Computed values

[r2SCAN+rVV10] α-cristobalite SiO2(101) with 4.9 single silanols per nm², O atom (bonded to C and Al; accepting an H bond from O; one of 2 alike) of intact adsorbed Al(OEt)3, coverage 0.61 per nm²: d_O-C = 1.43 Å, d_O-Al = 1.73 Å, H···A contact length of the accepted hydrogen bond (D = O) = 1.74 Å, height z (z = 0 at the top heavy atom of the adsorbate-free surface) = 1.3 Å
[RPBE ΔSCF on r2SCAN+rVV10 geometries] clean (110)-oriented RuAl surface, Cl atom (in Cl4Ta; bonded to Ta, and to Ru of the surface) of reacted TaCl5 (split into Cl4Ta (on Al and Ru) and Cl (on Al and Ru)), at a coverage of 1.00/nm² (remark: not checked against measurements; other products may be lower): ΔE_B(Cl 2p3/2) + Φ(adsorbate-free surface), relative to the average over 5 Cl bonded to Ta in gaseous TaCl5 = -2.43 eV
[DD-r2SCAN] baddeleyite-type HfO2, W substitutional on Hf complexed with a Si substitutional on Hf (W_Hf–Si_Hf), total magnetic moment 0 μB for q = +2 and 1 μB for q = +1: ΔQ (+2/+1) = 1.58 amu^½ Å, largest atomic displacement between the +2 and +1 charge states = 0.11 Å
[rev-vdW-DF2] Si(100)-(2×1), with one H on each dimer atom, band of the rock of CH3 bonded to N (mixed with the antisymmetric deformation of CH3 bonded to N; the highest in wavenumber of 3 such; one mode per cell) at the reacting site after the step Si-H* + Mo(NtBu)2(NMe2)2 → Si-Mo(NtBu)2(NMe2)* + HNMe2, 1.2 nm² cell (remark: the product may have lower forms): ω_harm = 1230 cm⁻¹
[LAK with a full core hole on r2SCAN geometries] amorphous In-Ga mixed oxide with a molar In-to-Ga ratio of 2:1, O atom (neighbours Ga at 1.89 Å (which has 6 O), In at 2.23 Å (6 O), In at 2.26 Å (6 O), In at 2.28 Å (4 O); 3.51 Å from the defect) at an O vacancy (charge 0; the missing O was bonded to 2 In and 2 Ga; nearest metals In at 1.7 Å, Ga at 1.7 Å, In at 2.1 Å, Ga at 2.9 Å and Ga at 3.6 Å) (remark: such values missed their lab check; a learned potential made the glass; includes a lasting rearrangement of the glass): shift in the O K-edge absorption threshold with respect to the same atom without the defect = -0.50 eV, defect-induced shift of the same atom's O K-edge absorption centroid = 0.14 eV
[TASK] single In vacancy near where Al2O3 meets the As-terminated (001) face of In0.5Ga0.5As, In0.5Ga0.5As side of interface 2, 8.4 Å in, lower (001) face of In0.5Ga0.5As with As termination against Al2O3, 4 As first neighbours (remark: one site in one model; one charge is only metastable; the defect moves or rebonds away from this site; not converged with the cell's size; the same calculation in HSE06 missed its lab check): +3/+1 trap level above the In0.5Ga0.5As valence band edge = -0.22 eV, +2/+1 trap level above the In0.5Ga0.5As valence band edge = -0.43 eV
[TASK on r2SCAN+rVV10 geometries] short-circuited metal-insulator-metal stack of Ru(0001), monoclinic P21/c HfO2(001) and Ru(0001), 8 cation planes thick, clamped to the polar phase's lattice, twofold axis a along the polar phase's long axis, hcp Ru strained to fit the film, abrupt single-domain model (remark: the same calculation in HSE06 missed its lab check; the electrode is strained by up to 6.4%): (φ_n,top + φ_n,bottom)/2 = 1.90 eV, valence band offset to the electrode Fermi level, averaged over both interfaces = 3.59 eV
[r2SCAN on HSE06 geometries] α-Al₂O₃, Bi-on-Al substitution, charge +1, spin 1/2, about C3 symmetry, nucleus: O with 3 Al at 1.87 to 2.01 Å and 1 Bi at 2.22 Å, 2.22 Å from the atom with the most spin, mean of 3 alike: quadrupolar coupling constant χ of oxygen-17 = 2.26 MHz, site spin magnetisation (Voronoi-cell integration) = 0.059 electrons
[RPBE on r2SCAN geometries] hexagonal Os in P6_3/mmc, Y solute (remark: the same calculation in r2SCAN missed its lab check on differences between solutes): equilibrium E_a for diffusion via vacancies, from the ground-state site = 5.04 eV
[r2SCAN+rVV10] hydroxylated bixbyite-phase In2O3(111) with 3.4 × 10¹⁴ bridging OH per cm², gain peak (mostly the O-H stretch of hydrogen-bonded OH bonded to three In) in the infrared difference spectrum (after less before, reacting groups only, field normal to the surface, 20 cm-1 line width) of the step O-H* + HfCl4 → O-HfCl3* + HCl, lateral cell size 1.8 nm² (remark: not checked against measurements; the product may have lower forms): IR intensity gain per cell, expressed as a single line of equal peak height = 140 km/mol
[optB86b-vdW on r2SCAN geometries] TiB2 in P6/mmm, Ge migration by the vacancy mechanism, on Ti's site, paired with a vacancy of Ti, rich limits set by the pure elements or spontaneous vacancies, ignoring other compounds (remark: the same calculation in r2SCAN missed its lab check; may not be converged with the cell's size; diffusion in real samples may be far faster): activation energy for diffusion including vacancy formation in the titanium-rich limit = 9.35 eV, activation energy for diffusion including vacancy formation in the boron-rich limit = 6.06 eV
[DFT (PBEsol)] cubic Ir in Fm-3m, [001] step on the (110) surface, obtained from the unreconstructed stepped (650) surface with single-layer steps and 14.9 Å terraces (remark: the same calculation in r2SCAN+rVV10 missed its lab check; not converged with the slab's thickness or the k-mesh): E_step per period along the step = 306 meV, step energy per unit length = 79.9 meV/Å
[r2SCAN meta-GGA] tetragonal MoSi2 in I4/mmm, unsupported (101) film with a thickness of 1.19 nm, made, conduction along [010] at 300 K, partitioned by atomic-sphere projection weights, slab of 12 atomic layers cleaved to leave Si 0.99 Å above the underlying Mo plane on each face, ordered array of 7.4 Cl adatoms per nm² on the upper face (remark: the adsorbed atoms are so close that they probably repel and overlap): relative contribution of adsorbed chlorine to the ballistic conductance = 0.2 %, fraction of the ballistic conductance carried by layer 1 from the top (Si) = 0.3 %, fraction of the ballistic conductance carried by layer 2 from the top (Mo) = 6.6 %, fraction of the ballistic conductance carried by layer 3 from the top (Si) = 0.4 %, fraction of the ballistic conductance carried by layer 4 from the top (Si) = 0.4 %, fraction of the ballistic conductance carried by layer 5 from the top (Mo) = 8.6 %
[HSE06 hybrid DFT] Al4Sb3As in P-43m, I on Sb's site, an ordered alloy: nearest-neighbor I-Al distance (charge state +1) = 2.81 Å, off-center displacement of I (charge state +1) = 0.05 Å, nearest-neighbor I-Al distance (charge state 0) = 2.80 Å, off-center displacement of I (charge state 0) = 0.06 Å
[r2SCAN ΔSCF on r2SCAN+rVV10 geometries] β-Si3N4(0001) surface with 6.0 F and 6.0 NH per nm², Cl atom (bonded to Ta; Cl-Ta 2.24 Å) of intact adsorbed TaCl5, at a coverage of 0.67/nm² (remark: its lab check passed, but had no case like this): Cl 2p3/2 binding energy (referenced to the vacuum level of the adsorbate-free surface, calibrated to one measured line) = 205.56 eV
[r2SCAN+rVV10] isolated N2 molecule on a perfect, unsupported InSe monolayer, in its energy well inside the pore: centre-of-mass height above the mid-plane of the sheet = 0.00 Å, tilt angle θ between the molecular axis and the 2D sheet's normal = 90 °, net Bader charge on the molecule = -0.43 e, smallest separation between nitrogen in the molecule and indium in the sheet = 2.65 Å, intramolecular N-N bond length = 1.118 Å, enlargement of the opening, measured as the mean in-plane movement of the guest's nearest neighbours away from it = 0.25 Å
[r2SCAN-D4//ωB97X-D3(BJ)] gas-phase dissociation V(SMe)4 → V(SMe)3 + SMe (remark: not checked against measurements): bond dissociation energy at 0 K = 2.90 eV
[r2SCAN+rVV10] a free-standing (110) film of 6 cation layers cut from tetragonal (P42/nmc) Hf0.5Zr0.5O2, indexed on a 3.6 × 3.6 × 5.2 Å cell, Hf and Zr in alternate planes, with 2 × (O replaced by NH) on each face per 26 Å² cell (remark: not checked against measurements; the bare film is only metastable; it may have no barrier to the lower form; sensitive to the arrangement of H; only metastable): IP − IP_bare (each from the bulk valence band edge and averaged over both faces) = -2.09 eV
[LAK on r2SCAN geometries] a-InGaZnO (In:Ga:Zn = 1:4:1), In atom (neighbours O at 2.03, 2.09, 2.14, 2.24 and 2.46 Å; nearest metal Ga at 3.19 Å; 2.17 Å from the defect) at an O vacancy with one H 2.3 Å away (charge 0; as H on metal; the missing O was bonded to 1 In and 2 Ga; the metals nearest to the vacant site are Ga at 1.7 Å, Ga at 2.0 Å, In at 2.2 Å, Zn at 3.1 Å and Ga at 3.2 Å) (remark: a learned potential made the glass; this form is never the stable one in HSE06): N_s↑ − N_s↓ in the atom's PAW sphere = 0.005 electrons, p-orbital spin population in the atom's PAW sphere = 0.003 electrons, spin-up minus spin-down d occupation in the atom's PAW sphere = 0.003 electrons
[harmonic transition-state theory on RPBE//rev-vdW-DF2] CH3CH2OH* → CH2CH2OH* + H* step on an Ru(0001) slab with 3.1 Me-amd per nm² already adsorbed, 1.59 nm² cell, Me-amd: N,N'-dimethylacetamidinate: base-10 logarithm of the per-site reverse rate constant in s⁻¹ at 300 °C and unit coverages = 8.4, base-10 logarithm of the reaction probability per incident gas molecule at 300 °C, if not blocked by the layer = -26.6
[r2SCAN meta-GGA] 4H-SiC in P63mc, B on Si's site next to Ga on Si's site, 4H polytype, charge 0, C1 symmetry, local vibrational mode: the highest of 2, mostly of atoms other than the defect's B, in a phonon gap (remark: its lab check passed, but had no case like this): harmonic vibrational wavenumber = 698 cm⁻¹, harmonic mode frequency ω (96-site supercell, Brillouin zone sampled at one point) = 689 cm⁻¹, harmonic vibrational frequency with the defect's ¹¹B replaced by ¹⁰B = 699 cm⁻¹
[rev-vdW-DF2//r2SCAN+rVV10] GaN(0001) with three F for every four top Ga atoms, ligand transfer F* + Hhfac → hfac* + HF, which hands hfac to a top Ga atom (originally bonded to 3 N and 3 F), lateral cell area of 1.40 nm² (remark: not checked against measurements; other bonds change too; the polar slab has an unscreened field): adsorption energy of the reactant in the initial state, negative when bound = -1.44 eV, reaction energy from the separated reactants to the separated products = -0.91 eV, energy of the adsorbed products relative to the separated reactants, before desorption = -2.11 eV, energy change on desorption of the gaseous product = 1.20 eV
[ωB97M-V//r2SCAN+rVV10] hydroxylated hexagonal La2O3(0001) with a surface OH concentration of 10.0 × 10¹⁴ cm⁻², reaction O-H* + O-Ta(NMe2)4* → (O)2Ta(NMe2)3* + HNMe2 (later ligand exchange; following O-H* + Ta(NMe2)5 → O-Ta(NMe2)4* + HNMe2; the grafted Ta is bonded to one O of the surface), 1.20 nm² slab cell (remark: not checked against measurements): net reaction energy to the desorbed, separated products = 1.33 eV, energy of reaction to the separated products, best of the sites examined = -0.50 eV, ΔE_rxn (adsorbed products, before desorption) = 0.30 eV, ΔE_des of the gaseous product = 1.03 eV
[ωB97M-V/SMD//B3LYP-D4] Sn-N scission by OH⁻ at an oxidized Sn nitride surface (aqueous, cluster model Sn(OH)3-NHSn(OH)3), 3 additional explicit water molecules, 1 M etchant, hydrolysis (remark: this method missed its lab check; the change with temperature is unreliable; the metal has fewer neighbors than in many solids, so may react far more easily than its film; the metal may hold too few waters; ωB97M-V's barriers on metals are below measured ones; forms with a further bridge, which can be much lower, were left out): Gibbs free energy barrier at 80 °C (largest rise from the reactants or any preceding minimum) = 63.7 kJ mol⁻¹, common logarithm of the transition-state theory (TST) rate per bond per second in 1 molar etchant at 80 °C = 3.4